First-principles data

interstitial H in amorphous In-W-Zn oxide (In:W:Zn = 3:1:2), mean over sites
functional: r2SCAN
remark: a learned potential made the glass; not checked against measurements
energy as a hydroxyl beside two trapped electrons less that as a hydride (charge -1): -0.52 eV

interstitial H in amorphous In-Sc oxide (In:Sc = 5:1), mean over sites
functional: HSE06
remark: a learned potential made the glass; not checked against measurements; some of its traps are shallow in r2SCAN, and may ionise in a larger cell
energy as a hydroxyl beside two trapped electrons less that as a hydride (charge -1): -0.40 eV